Compound	Space group	Functional	Remark	Enthalpy of mixing ΔH_mix from the P63mc end members CdS and CdTe [meV per atom]
Cd4TeS3	Cm, #8	PBE+D3	doubtful: it includes the strain energy of another functional's geometry	34.81